1. Zr4NO (I41md), (110) surface, 8.0 Å film: SevenNet-0 (machine-learned potential) surface energy per unit area 1.8 J/m2
2. AlPb₂Zr₅ (I4/mcm, #140): MACE-MPA-0 (machine-learned potential) (remark: without LO-TO splitting) highest phonon wavenumber at q = 0 (without LO–TO splitting) 294 cm^-1